Simulation summary

Q: What does r²SCAN give for Ba2SrB6O12 (space group R-3c)?
A: The rms vibrational amplitude of oxygen in the c direction at 298 K is 0.170 Å and the square root of the mean-square displacement (MSD) of O along an axis normal to c at 298 K is 0.094 Å.

Task: estimate the r²SCAN+rVV10 result for InRhF6 (space group C2/m).
Answer: root-mean-square displacement of indium atoms along a at 298 K 0.072 Å, rms displacement u_rms of In along [010] at T = 298 K 0.148 Å, rms vibrational amplitude of indium in the c direction at 298 K 0.077 Å, root-mean-square displacement of rhodium atoms along a at 298 K 0.073 Å, rms displacement u_rms of Rh along [010] at T = 298 K 0.101 Å and rms vibrational amplitude of rhodium in the c direction at 298 K 0.071 Å

Task: estimate the r²SCAN result for Ba2Cr3As2O2 (space group I4/mmm).
Answer: rms vibrational amplitude of oxygen in the c direction at 298 K 0.113 Å and square root of the mean-square displacement (MSD) of O along an axis normal to c at 298 K 0.076 Å

Task: estimate the r²SCAN result for calcium scandate (space group Cmcm).
Answer: root-mean-square displacement of calcium atoms along a at 298 K 0.066 Å, rms displacement u_rms of Ca along [010] at T = 298 K 0.074 Å, rms vibrational amplitude of calcium in the c direction at 298 K 0.091 Å, root-mean-square displacement of scandium atoms along a at 298 K 0.064 Å, rms displacement u_rms of Sc along [010] at T = 298 K 0.062 Å and rms vibrational amplitude of scandium in the c direction at 298 K 0.064 Å

Q: What does r²SCAN give for Ag2ZnIn2S5 (space group Cm)?
A: The root-mean-square displacement of silver atoms along a at 298 K is 0.170 Å, the rms displacement u_rms of Ag along [010] at T = 298 K is 0.199 Å, the rms vibrational amplitude of silver in the c direction at 298 K is 0.168 Å, the root-mean-square displacement of zinc atoms along a at 298 K is 0.120 Å, the rms displacement u_rms of Zn along [010] at T = 298 K is 0.126 Å and the rms vibrational amplitude of zinc in the c direction at 298 K is 0.127 Å.

Task: estimate the r²SCAN result for Sr2YPtO6 (space group P21/c).
Answer: root-mean-square displacement of platinum atoms along a at 298 K 0.052 Å, rms displacement u_rms of Pt along [010] at T = 298 K 0.053 Å, rms vibrational amplitude of platinum in the c direction at 298 K 0.052 Å, root-mean-square displacement of oxygen atoms along a at 298 K 0.090 Å, rms displacement u_rms of O along [010] at T = 298 K 0.093 Å and rms vibrational amplitude of oxygen in the c direction at 298 K 0.091 Å

Task: estimate the r²SCAN result for Cs2CaF4 (space group I4/mmm).
Answer: rms vibrational amplitude of cesium in the c direction at 298 K 0.126 Å, square root of the mean-square displacement (MSD) of Cs along an axis normal to c at 298 K 0.141 Å, rms vibrational amplitude of calcium in the c direction at 298 K 0.111 Å, square root of the mean-square displacement (MSD) of Ca along an axis normal to c at 298 K 0.091 Å, rms vibrational amplitude of fluorine in the c direction at 298 K 0.147 Å and square root of the mean-square displacement (MSD) of F along an axis normal to c at 298 K 0.155 Å

Task: estimate the r²SCAN+rVV10 result for Tl2C2O4 (space group P21/c).
Answer: root-mean-square displacement of oxygen atoms along a at 298 K 0.157 Å, rms displacement u_rms of O along [010] at T = 298 K 0.154 Å and rms vibrational amplitude of oxygen in the c direction at 298 K 0.166 Å

Q: What does r²SCAN give for Rb3ZnH5 (space group I4/mcm)?
A: The rms vibrational amplitude of rubidium in the c direction at 298 K is 0.167 Å, the square root of the mean-square displacement (MSD) of Rb along an axis normal to c at 298 K is 0.173 Å, the rms vibrational amplitude of zinc in the c direction at 298 K is 0.129 Å, the square root of the mean-square displacement (MSD) of Zn along an axis normal to c at 298 K is 0.148 Å, the rms vibrational amplitude of hydrogen in the c direction at 298 K is 0.221 Å and the square root of the mean-square displacement (MSD) of H along an axis normal to c at 298 K is 0.227 Å.

Q: What does r²SCAN+U give for Sr3CuFe2O8 (space group Pmm2)?
A: The root-mean-square displacement of strontium atoms along a at 298 K is 0.077 Å, the rms displacement u_rms of Sr along [010] at T = 298 K is 0.079 Å, the rms vibrational amplitude of strontium in the c direction at 298 K is 0.081 Å, the root-mean-square displacement of copper atoms along a at 298 K is 0.063 Å, the rms displacement u_rms of Cu along [010] at T = 298 K is 0.060 Å and the rms vibrational amplitude of copper in the c direction at 298 K is 0.082 Å.

Q: What does r²SCAN give for Tl2Ti(IO3)6 (space group R-3)?
A: The rms vibrational amplitude of oxygen in the c direction at 298 K is 0.135 Å and the square root of the mean-square displacement (MSD) of O along an axis normal to c at 298 K is 0.135 Å.

Task: estimate the r²SCAN result for Na2CaV4O12 (space group P4/nbm).
Answer: rms vibrational amplitude of oxygen in the c direction at 298 K 0.110 Å and square root of the mean-square displacement (MSD) of O along an axis normal to c at 298 K 0.110 Å